Simulation summary

We ran r2SCAN+rVV10 on benzenethiol adsorbed on SiOCH model surface of methylated a-SiO2 (2.8 Si-CH3/nm², 1.4 OH/nm²) (slab cell with a surface area of 1.45 nm²) (remark: not checked against measurements; one patch of a glass that a learned potential made; the slab may have a lower form) and found that its molecular adsorption energy (negative if bound) is -0.81 eV.
When HfI4 adsorbed on a full inhibitor layer of acetic acid (bound by AcOH + OH* → C2H3O2* + H2O; 6.7 per nm²) on a-HfO2 with a surface OH coverage of 6.7 per nm² (slab cell with a surface area of 1.19 nm²) is calculated with optB88-vdW//r2SCAN+rVV10 (remark: not checked against measurements; one patch of a glass that a learned potential made), the molecular adsorption energy (negative if bound) is -1.67 eV.